DFT results

Q: What does EAM (force field) give for Ti4Pd in #139 (remark: doubtful: it relaxed to a cell whose proportions differ from the given one's by over 8%)?
A: The V/N is 17.4 Å^3/atom.